Calculated properties

## Sc₂SbTe [#187]
r2SCAN meta-GGA results
spin polarization of the current (negative for minority spin): 0.00 %
smallest unscreened plasma frequency for any polarisation direction: 2.95 eV
maximum directional plasma frequency ωp,max: 3.73 eV
resistivity scaling figure of merit ρ0 × λ: 22.5 10⁻¹⁶ Ω m²
ρλ figure of merit along the optimum axis: 16.5 10⁻¹⁶ Ω m²
resistivity times electron mean free path along the axis where the product is largest: 27.5 10⁻¹⁶ Ω m²

## Rh₂Se₃ [#60]
r2SCAN+rVV10 results
spin polarization of the current (negative for minority spin): 0.00 %
rms Fermi velocity: 2.17 10⁵ m/s
smallest unscreened plasma frequency for any polarisation direction: 0.53 eV
resistivity scaling figure of merit ρ0 × λ: 289.6 10⁻¹⁶ Ω m²
ρλ figure of merit along the optimum axis: 229.5 10⁻¹⁶ Ω m²
resistivity times electron mean free path along the axis where the product is largest: 406.7 10⁻¹⁶ Ω m²

## Ni4AlGe3 [Cm]
r2SCAN meta-GGA results
spin polarization of the current (negative for minority spin): 0.00 %
smallest unscreened plasma frequency for any polarisation direction: 3.71 eV
maximum directional plasma frequency ωp,max: 6.22 eV
resistivity scaling figure of merit ρ0 × λ: 11.4 10⁻¹⁶ Ω m²
ρλ figure of merit along the optimum axis: 7.8 10⁻¹⁶ Ω m²
resistivity times electron mean free path along the axis where the product is largest: 17.4 10⁻¹⁶ Ω m²

## Sb₃Te₂ [#166]
r2SCAN+rVV10 results
spin polarization of the current (negative for minority spin): 0.00 %
rms Fermi velocity: 8.51 10⁵ m/s
smallest unscreened plasma frequency for any polarisation direction: 6.50 eV
resistivity scaling figure of merit ρ0 × λ: 10.7 10⁻¹⁶ Ω m²
ρλ figure of merit along the optimum axis: 10.0 10⁻¹⁶ Ω m²
resistivity times electron mean free path along the axis where the product is largest: 11.1 10⁻¹⁶ Ω m²